First-principles data

When Fe3S (P4/nmm, No. 129) is calculated with DFT-r2SCAN, the theoretical density is 5.58 g/cc, the energy relative to competing phases is 153 meV/atom, the cohesive energy (E_coh) is 4.36 eV per atom and the total density of states (TDOS) at E_F is 0.61 per eV per atom. In the lab, Fe3S (I-4) shows a density of 7.05 g/cm³ (298 K).
We ran DD-r2SCANH with spin-orbit coupling on chalcopyrite InGaP2 (I-42d) and found that its energy by which the lowest direct gap exceeds the band gap with the DD-r2SCANH functional is 0.00 eV.
When Ru4Nb10O7 (P4/mmm, No. 123) is calculated with Meep, on r2SCAN, the wire grid polarizer contrast ratio at 365 nm is 34.6 dB and the TM transmittance of the wire-grid polarizer at 365 nm is 65 %.
When famatinite-type In0.25Ga0.75N is calculated with DD-r2SCANH with spin-orbit coupling, the energy by which the lowest direct gap exceeds the band gap with the DD-r2SCANH functional is 0.00 eV.